[LAK on r2SCAN geometries] amorphous InGaZnO4 (cooled at 3 K/ps), O atom (bonded to 2 In and 2 Zn at 1.94 to 2.20 Å), defect-free, quenched sample 2 (remark: such values missed their lab check; a learned potential made the glass): ¹⁷O quadrupole coupling constant (C_Q) = -2.43 MHz